With r²SCAN on HSE06 geometries, we obtain for B on Si's site next to P on Si's site in β-Si3N4 in P63/m (charge -1, spin 1/2, about C1 symmetry, nucleus: N with 1 B at 1.60 Å, 1 P at 1.67 Å and 1 Si at 1.76 Å, 1.67 Å from the atom with the most spin) (remark: this charge is never the stable one; in a test radical the isotropic part was over 25% off the all-electron value) an isotropic ¹⁴N hfcc of 63.9 MHz and a nitrogen-14 anisotropic hyperfine parameter (A∥ − a)/2 of 4.43 MHz.